| Formula | Case | Theory | Remark | Intensity-weighted mean harmonic frequency [1/cm] | Harmonic vibrational frequency upon H-to-D isotopic substitution [1/cm] |
|---|---|---|---|---|---|
| α-cristobalite SiO2(101) with 4.9 single silanols per nm² | band of the antisymmetric deformation of CH3 bonded to N (8 modes per cell) at the reacting site after the step O-SiMe3* + SiH(NMe2)3 → O-SiH(NMe2)2* + SiMe3(NMe2) (earlier: SiMe3(NMe2) binds at O-H and loses NMe2 as HNMe2), 1.6 nm² cell | r²SCAN+rVV10 | such values missed their lab check in r2SCAN+rVV10; the product may have lower forms | 1494 | 1073 |